Simulation summary

formula	symmetry	case	method	remark	result
one sulfur atom incorporated substitutionally on the titanium sublattice 4.2 Å beneath the C49-TiSi2(021) surface terminated by silicon	-	setting a < c < b, S not retained on the lattice site	rev-vdW-DF2	this method missed its lab check on pure metals; the real surface would probably be partly covered by its own adatoms	substitution energy (S taken from gaseous H2S minus H2, Ti returned to solid Ti) 4.13 eV
molybdenum monophosphide	P-6m2	O interstitial defect (O_i), lowest-energy site, O coordinated by 3 Mo and 6 P	r2SCAN	-	Bader charge of O -1.13 e; Bader volume of O 8.2 Å³
monoclinic zirconium(IV) oxide	-	substitutional Nb impurity at the Zr site (Nb_Zr), charge 0, spin 1/2, about C1 symmetry, nucleus: O with 1 Nb at 2.05 Å and 2 Zr at 2.05 to 2.17 Å, 2.05 Å from the atom with the most spin	HSE06	-	isotropic ¹⁷O hyperfine coupling a 2.50 MHz; axial ¹⁷O hyperfine coupling b (A∥ = a + 2b) -3.52 MHz; quadrupole coupling eQVzz/h of ¹⁷O -1.40 MHz; field-gradient asymmetry η 0.80; net spin on the atom (in its Voronoi cell) 0.029 electrons; net p spin on the atom (in its PAW sphere) 0.004 electrons
clean InAs(001)-β2(2×4)	-	reaction Sb(CH3)3(g) → Sb(CH3)2* + CH3* (dissociative adsorption) at the two atoms of one dimer (bare As and bare As), at a top dimer, A_cell = 2.96 nm²	RPBE//r2SCAN+rVV10	r2SCAN+rVV10 missed its lab check on barriers; a higher saddle may lie on the way; the saddle covers only part of the step	transition-state energy (relative to the separated reactants) 2.08 eV
(111) face of bare platinum	-	ordered monolayer of the phosphonic acid C11H25O4P (R-PO(OH)2 → RPO3H* + ½ H2, R = 11-hydroxyundecyl), 3.75 molecules/nm², 1 per cell	BEEF-vdW on rev-vdW-DF2 geometries	this kind of calculation missed its lab check; such changes were mostly too negative	change in work function on coating -1.16 eV
aqueous-phase hydrolysis of the Sn-O linkage by water in the SnF3-OSn(OH)3 cluster representing SnO2	-	+3 explicit H2O, pure H2O, hydrolysis	ωB97M-V/SMD//B3LYP-D4	this method missed its lab check; the change with temperature is unreliable; the metal has fewer neighbors than in many solids, so may react far more easily than its film; the metal may hold too few waters; ωB97M-V's barriers on metals are below measured ones; forms with a further bridge, which can be much lower, were left out	Gibbs energy barrier at 80 °C (largest rise from the reactants or any minimum reached first) 65.3 kJ/mol; log10 of the Eyring rate per bond in s⁻¹ (80 °C, in pure water) 3.2; Gibbs energy barrier at 160 °C (largest rise from the reactants or any minimum reached first) 66.1 kJ/mol; log10 of the Eyring rate per bond in s⁻¹ (160 °C, in pure water) 5.0
Sb_Se point defect in suspended monolayer 1T-ZrSe2	-	-	rev-vdW-DF2	a carrier spreads over the cell; its spin or shape changed in this method; such values missed their lab check	transition level above valence band (+2/+1) -0.09 eV; transition level below conduction band (+2/+1) 0.55 eV; transition level relative to the vacuum level (+2/+1) -5.85 eV
the second transition state in the aqueous cleavage of the Si-O bond of Si(C2H5)(CH3)2-OSiH3 (a cluster model of a silylated oxide or low-k film) by OH⁻	-	3 further explicit waters, etchant at 1 mol/L, associative path; at this point: Si-O breaks	ωB97M-V/SMD//B3LYP-D4	-	Si-O Wiberg bond order (bond to the leaving group) 0.23; intrinsic atomic orbital charge on the central Si 1.50 e; intrinsic atomic orbital charge on the leaving O -1.05 e